crystal, system, theory, remark, result
clean TiN(100), "C atom (in C9H17HfN2; bonded to 3 H and N; one of 4 alike) of the adsorbed product of the step HfCp(NMe2)3 → Hf(C5H5)(NMe2)2* + NMe2*, coverage 0.86 per nm²", r²SCAN ΔSCF on r²SCAN+rVV10 geometries, "its lab check passed, but had no case like this; the program warned about the relaxation's electronic state; the product may have lower forms; the hole is probably overscreened in this small cell", C 1s core-level binding energy relative to EF (calibrated against one experimental peak) 286.59 eV
wurtzite GaN with Lu on 16.7% of the cation sites, "(0001) film at -2% biaxial strain, one quasi-random Ga40Lu8N48 cell, single domain", LDA, not checked against measurements, "e33 0.81 C m⁻²; e31 -0.61 C m⁻²; e15 -0.43 C m⁻²; effective piezoelectric stress coefficient e31,f of a clamped film -0.92 C m⁻²"